Simulation summary

r²SCAN run on In2BSbAs2 (space group Imm2), +0.5% uniaxial strain along [100] finished: first-shell As bond distance (max.) = 2.606 Å, strain averaged over the two transverse directions = -0.123 %
HSE run on B6As5Sb (space group Cm), +1% biaxial strain in the (001) plane finished: first-shell As bond distance (max.) = 2.134 Å, ε_zz (z normal to the (001) plane) = -0.451 %
HSE06+D3 run on AsNS2F6 (space group C2/m), at 4 GPa finished: first-shell As bond distance (max.) = 1.737 Å, relative change in volume ΔV/V_0 = -16.09 %
r²SCAN run on ordered HgGeP0.5As1.5 (space group C2), -1% biaxial strain in the (001) plane finished: first-shell As bond distance (max.) = 2.659 Å, ε_zz (z normal to the (001) plane) = 0.733 %
r²SCAN run on ordered La2PtPdAs1.5P0.5 (space group C2), -2% biaxial strain in the (001) plane finished: first-shell As bond distance (max.) = 2.500 Å, ε_zz (z normal to the (001) plane) = 1.525 %
r²SCAN run on KLaAs (space group Imm2), at 6 GPa finished: first-shell As bond distance (max.) = 3.298 Å, relative change in volume ΔV/V_0 = -12.60 %
r²SCAN run on Al5N3PAs (space group Imm2), -1% biaxial strain in the (010) plane finished: first-shell As bond distance (max.) = 2.339 Å
r²SCAN run on TaNb3AsP3 (space group Cm), at 10 GPa finished: first-shell As bond distance (max.) = 2.571 Å, relative change in volume ΔV/V_0 = -4.623 %
r²SCAN run on Ta3Nb2VAs3P3 (space group C2), +3% uniaxial strain along [001] finished: first-shell As bond distance (max.) = 2.663 Å, strain averaged over the two transverse directions = -0.710 %
HSE06+D3 run on C7H3F2As (space group P2_1/m), at 2 GPa finished: first-shell As bond distance (max.) = 1.653 Å, relative change in volume ΔV/V_0 = -15.50 %
r²SCAN run on MoAs2 (space group Cmc2_1), +2% biaxial strain in the (001) plane finished: first-shell As bond distance (max.) = 2.661 Å, ε_zz (z normal to the (001) plane) = -1.372 %
HSE run on Cu3As2O8 (space group P-1) (remark: not the ground state) finished: first-shell As bond distance (max.) = 1.715 Å